Simulation summary

hydroxylated wurtzite ZnO(0001), with 5.6 bridging OH per nm², N atom (in C6H18HfN3; bonded to 2 C and Hf, and to Zn of the surface; one of 2 alike) of the adsorbed product of the step O-H* + Hf(NMe2)4 → O-Hf(NMe2)3* + HNMe2, coverage 0.92 per nm² by PBEsol ΔSCF on r2SCAN+rVV10 geometries (remark: not checked against measurements; the slab has an unscreened polarization field; the product may have lower forms) -> core-level N 1s binding-energy shift (relative to N bonded to 2 C and Hf in gaseous Hf(NMe2)4) -2.01 eV